Simulation summary

non-crystalline In–Ga–Zn oxide with [In]:[Ga]:[Zn] = 10:1:1, In atom (bonded to 4 O and 1 H; to 5 O without the defect; 2.02 Å from the defect) at an O vacancy holding one H (charge +1; as H on metal; the missing O was bonded to 4 In; nearest metals In at 2.1 Å, In at 2.1 Å, In at 2.5 Å, In at 2.9 Å and Zn at 3.7 Å); DFT (r2SCAN) (remark: such values missed their lab check, which had only other elements; a learned potential made the glass); ¹¹⁵In NMR quadrupolar coupling parameter C_Q 397 MHz; asymmetry parameter of the nuclear quadrupole interaction 0.24
non-crystalline In–Ga–Zn oxide with [In]:[Ga]:[Zn] = 2:1:2, In atom (bonded to 4 O at 2.00 to 2.10 Å) (the lower in coupling of 2 such), no defects, quench #6; r2SCAN with semicore states (remark: such values missed their lab check, which had only other elements; a learned potential made the glass); ¹¹⁵In NMR quadrupolar coupling parameter C_Q -271 MHz
amorphous In-Zn oxide (In:Zn = 5:1), In atom (bonded to 6 O; 3.18 Å from the defect) at an O vacancy (charge 0; the missing O was bonded to 3 In; nearest metals In at 2.3 Å, In at 2.3 Å, In at 2.4 Å, In at 2.8 Å and In at 3.2 Å); LAK on r2SCAN geometries (remark: such values missed their lab check, which had only other elements; a learned potential made the glass); ¹¹⁵In NMR quadrupolar coupling parameter C_Q 169 MHz
non-crystalline In–Ga–Zn oxide with [In]:[Ga]:[Zn] = 1:2:1, In atom (bonded to 5 O; 3.31 Å from the defect) at interstitial H (charge +1; as a hydroxyl; nearest metals Ga at 2.4 Å, Ga at 2.8 Å, Ga at 2.8 Å, Zn at 2.8 Å and Ga at 2.9 Å); HSE06 on r2SCAN geometries (remark: such values missed their lab check, which had only other elements; a learned potential made the glass; includes a lasting rearrangement of the glass); ¹¹⁵In NMR quadrupolar coupling parameter C_Q -114 MHz
non-crystalline In–Ga–Zn oxide with [In]:[Ga]:[Zn] = 2:1:3, In atom (bonded to 6 O; 3.95 Å from the defect) at an O vacancy holding two H (charge +2; as one H on metal and a hydroxyl; the missing O was bonded to 1 Ga and 3 Zn; nearest metals Zn at 1.9 Å, Zn at 2.0 Å, Zn at 2.3 Å, Ga at 3.1 Å and Zn at 3.4 Å); DFT (r2SCAN) (remark: such values missed their lab check, which had only other elements; a learned potential made the glass); ¹¹⁵In NMR quadrupolar coupling parameter C_Q 243 MHz; asymmetry parameter of the nuclear quadrupole interaction 0.14
amorphous In-Zn oxide (In:Zn = 1:3), In atom (bonded to 5 O; 3.85 Å from the defect) at an O vacancy (charge 0; the missing O was bonded to 3 In and 1 Zn; nearest metals In at 1.8 Å, In at 2.0 Å, Zn at 2.5 Å, In at 2.7 Å and In at 3.5 Å); HSE06 on r2SCAN geometries (remark: such values missed their lab check, which had only other elements; a learned potential made the glass; it may ionize in a larger cell); ¹¹⁵In NMR quadrupolar coupling parameter C_Q 260 MHz
amorphous indium zinc oxide with an atomic In:Zn ratio of 1:1, In atom (bonded to 6 O; 3.60 Å from the defect) at an O vacancy (charge +2; the missing O was bonded to 2 In and 2 Zn; nearest metals In at 2.2 Å, Zn at 2.3 Å, Zn at 2.5 Å, In at 2.7 Å and Zn at 2.9 Å); LAK on r2SCAN geometries (remark: such values missed their lab check, which had only other elements; a learned potential made the glass; includes a lasting rearrangement of the glass); ¹¹⁵In NMR quadrupolar coupling parameter C_Q -184 MHz
amorphous indium gallium oxide with an atomic In:Ga ratio of 2:1, In atom (bonded to 6 O at 2.10 to 2.60 Å), no defects, quench #3; r2SCAN with semicore states (remark: such values missed their lab check, which had only other elements; a learned potential made the glass); ¹¹⁵In NMR quadrupolar coupling parameter C_Q 134 MHz
non-crystalline In–Ga–Zn oxide with [In]:[Ga]:[Zn] = 1:4:1, In atom (bonded to 6 O; 3.35 Å from the defect) at interstitial H (charge -1; as a hydroxyl; nearest metals Ga at 2.2 Å, Ga at 2.7 Å, Ga at 2.7 Å, Ga at 2.8 Å and In at 3.0 Å); DFT (r2SCAN) (remark: such values missed their lab check, which had only other elements; a learned potential made the glass; metals trap two of the electrons, and in HSE06 such forms are almost never as stable as charge +1; includes a lasting rearrangement of the glass); ¹¹⁵In NMR quadrupolar coupling parameter C_Q 135 MHz; asymmetry parameter of the nuclear quadrupole interaction 0.40
non-crystalline In–Ga–Zn oxide with [In]:[Ga]:[Zn] = 2:3:1, In atom (bonded to 6 O; 3.80 Å from the defect) at an O vacancy holding one H (charge -1; as H on metal; the missing O was bonded to 1 In and 2 Ga; nearest metals In at 1.8 Å, Ga at 1.8 Å, Ga at 2.4 Å, Zn at 2.8 Å and In at 2.9 Å); LAK on r2SCAN geometries (remark: such values missed their lab check, which had only other elements; a learned potential made the glass; metals trap two of the electrons, and in HSE06 such forms are almost never as stable as charge +1); ¹¹⁵In NMR quadrupolar coupling parameter C_Q -254 MHz
amorphous indium gallium oxide with an atomic In:Ga ratio of 1:5, In atom (neighbours O at 2.11, 2.14, 2.16, 2.24, 2.34 and 2.36 Å; nearest metal Ga at 3.14 Å; 3.28 Å from the defect) at interstitial H (charge +1; as a hydroxyl; nearest metals Ga at 2.3 Å, Ga at 2.5 Å, In at 2.8 Å, Ga at 2.8 Å and In at 3.3 Å); LAK on r2SCAN geometries (remark: such values missed their lab check, which had only other elements; a learned potential made the glass; includes a lasting rearrangement of the glass); ¹¹⁵In NMR quadrupolar coupling parameter C_Q 246 MHz; asymmetry parameter of the nuclear quadrupole interaction 0.77
non-crystalline In–Ga–Zn oxide with [In]:[Ga]:[Zn] = 3:1:1, In atom (bonded to 5 O; to 6 O without the defect; 2.68 Å from the defect) at an O vacancy (charge +2; the missing O was bonded to 2 In and 2 Zn; nearest metals Zn at 2.2 Å, In at 2.5 Å, Zn at 2.6 Å, In at 2.7 Å and Zn at 3.6 Å); LAK on r2SCAN geometries (remark: such values missed their lab check, which had only other elements; a learned potential made the glass); ¹¹⁵In NMR quadrupolar coupling parameter C_Q 172 MHz
amorphous In-Ga oxide (In:Ga = 1:1), In atom (bonded to 5 O; to 6 O without the defect; 2.64 Å from the defect) at an O vacancy holding one H (charge +1; as H on metal; the missing O was bonded to 3 In and 1 Ga; nearest metals Ga at 1.9 Å, In at 2.3 Å, In at 2.6 Å, In at 2.7 Å and Ga at 3.6 Å); DFT (r2SCAN) (remark: such values missed their lab check, which had only other elements; a learned potential made the glass); ¹¹⁵In NMR quadrupolar coupling parameter C_Q 199 MHz; asymmetry parameter of the nuclear quadrupole interaction 0.62
amorphous indium gallium oxide with an atomic In:Ga ratio of 3:1, In atom (neighbours O at 2.12, 2.19, 2.21, 2.22 and 2.41 Å; H at 1.85 Å; nearest metal In at 3.03 Å; 1.85 Å from the defect) at an O vacancy holding one H (charge -1; as H on metal; the missing O was bonded to 3 In and 1 Ga; nearest metals In at 2.1 Å, In at 2.2 Å, Ga at 2.5 Å, In at 2.7 Å and In at 3.6 Å); DFT (r2SCAN) (remark: such values missed their lab check, which had only other elements; a learned potential made the glass; it may ionize in a larger cell; metals trap two of the electrons, and in HSE06 such forms are almost never as stable as charge +1); ¹¹⁵In NMR quadrupolar coupling parameter C_Q -77 MHz; asymmetry parameter of the nuclear quadrupole interaction 0.49
amorphous indium gallium oxide with an atomic In:Ga ratio of 1:2, In atom (with a share of the trapped electrons; neighbours O at 2.11, 2.23, 2.27 and 2.30 Å; nearest metal In at 2.82 Å; 4.13 Å from the defect) at interstitial H (charge -1; as a hydroxyl; nearest metals Ga at 2.5 Å, Ga at 2.6 Å, In at 2.7 Å, In at 3.2 Å and Ga at 3.2 Å); DFT (r2SCAN) (remark: such values missed their lab check, which had only other elements; a learned potential made the glass; metals trap two of the electrons, and in HSE06 such forms are almost never as stable as charge +1); ¹¹⁵In NMR quadrupolar coupling parameter C_Q -339 MHz; asymmetry parameter of the nuclear quadrupole interaction 0.54
non-crystalline In–Ga–Zn oxide with [In]:[Ga]:[Zn] = 1:3:6, In atom (bonded to 5 O; 3.66 Å from the defect) at an O vacancy with one H 2.9 Å away (charge -1; as H on metal; the missing O was bonded to 1 Ga and 3 Zn; the metals nearest to the vacant site are Zn at 1.7 Å, Ga at 1.7 Å, Zn at 1.7 Å, Zn at 2.6 Å and Zn at 2.9 Å); HSE06 on r2SCAN geometries (remark: such values missed their lab check, which had only other elements; a learned potential made the glass; metals trap two of the electrons, and in HSE06 such forms are almost never as stable as charge +1); ¹¹⁵In NMR quadrupolar coupling parameter C_Q 237 MHz